Calculated properties

MACE-MPA-0 (machine-learned potential) predicts that L21 AlCo$_2$V has a cell volume per atom of 12 Å³ per atom. r2SCAN predicts that trigonal ZnSiN$_2$ [P3m1] (+2.4% biaxial strain parallel to (0001)) has a computed E$_{gap}$ of 0.8 eV. Experiment gives TiBaO3 (Pm-3m) a band gap of 3.41 eV (thermal gap from high-temperature equilibrium conductivity (above 600 C), conductivity minimum vs PO2). PBE predicts that cubic perovskite TiBaO$_3$ has a computed E$_{gap}$ of 1.8 eV. In experiments on Li3Sb (Fm-3m), a = 6.559 Å (β, cubic, high-temperature phase) and the density is 3.29 g/cm³ (β). PBEsol predicts that cubic Li$_3$Sb [Fm$\bar{3}$m] has a lattice constant a of 6.509 angstrom, a ρ of 3.434 g/cm³ and an average nearest-neighbour interatomic distance of 2.818 angstrom.